Computed values

Zr5Al2Sb (Fmmm), Bi substituting for Sb, 1 in 4 by DFT-LDA (remark: doubtful: it includes the strain energy of another functional's geometry) => substitutional energy 0.88 eV